First-principles data

Calculations on the etch step (*O)SiCl3 + Cl2(g) → *OCl + SiCl4(g) (Cl2 breaking the last Si-O back bond; once the site has reacted with 2 HCl) on α-cristobalite SiO2 cut along the (101) plane and hydroxylated to 4.9 Q³ Si–OH groups per nm² (cell area 1.63 nm²) with r²SCAN+rVV10 (remark: not checked against measurements) yield an adsorption energy before reaction (negative if bound) of -0.31 eV, a reaction energy (from the separated reactants to the separated products) of 1.46 eV, a reaction energy (from the separated reactants to the adsorbed products, before desorption) of 1.09 eV and a desorption energy of the gaseous product of 0.37 eV.

Calculations on the etch step O3(g) → O (on 1 Se) + O2 (near the surface, with no covalent bond to it) (O3 breaking its O-O bond) on WSe2 in monolayer form (1.51 nm² supercell) with r²SCAN+rVV10 (remark: not checked against measurements) yield an adsorption energy before reaction (negative if bound) of -0.33 eV.